formula, case, theory, remark, isotropic hyperfine parameter a for ²⁷Al [MHz], ²⁷Al anisotropic hyperfine constant b (A∥ = a + 2b) [MHz]
AlN, "Ta dopant on an Al site (Ta_{Al}), charge -1, spin 3/2, about Cs symmetry, nucleus: Al with 4 N at 1.85 to 1.91 Å, 5.25 Å from the atom with the most spin", r²SCAN on HSE06 geometries, sensitive to the k-mesh; the isotropic part lacks core polarization, 16.5, 0.73
corundum (Al₂O₃), "F-C pair (F_{O}–C_{O}), charge 0, spin 1/2, about C1 symmetry, nucleus: Al with 4 O at 1.79 to 1.98 Å and 1 C at 1.93 Å, 1.93 Å from the atom with the most spin", DFT-HSE06, the isotropic part lacks core polarization, 35.8, 4.86